Calculated properties

| Compound | Space group | Case | Theory | Remark | Result |
|---|---|---|---|---|---|
| As2Se3 in non-crystalline form | - | one He atom, at one cell's bottleneck, centred 1.68 Å from the nearest atom of the undisturbed glass, closest contact He to As 2.70 Å | rev-vdW-DF2 on r²SCAN+rVV10 geometries | not checked against measurements; a learned potential made the glass; a lower path may be missing | barrier to permeation (highest point of the easiest path through the glass, relative to the free gas) 0.52 eV; barrier to diffusion (highest point of the easiest path through the glass, relative to the lowest site) 0.50 eV |
| ordered Hf0.5Zr0.5O2 | Pc | N_O–N_O complex, polar orthorhombic phase, Hf and Zr in alternate (001) planes, charge +3, spin 1/2, on the O site with 2 Hf and 1 Zr at a mean 2.11 Å and the O site with 2 Hf and 2 Zr at a mean 2.19 Å, about C1 symmetry, nucleus: O with 1 Hf at 2.01 Å and 2 Zr at 2.05 to 2.13 Å, 2.89 Å from the atom with the most spin | r²SCAN on HSE06 geometries | in a test radical the isotropic part was over 25% off the all-electron value | isotropic ¹⁷O hyperfine coupling a -7.40 MHz; axial ¹⁷O hyperfine coupling b (A∥ = a + 2b) -2.70 MHz |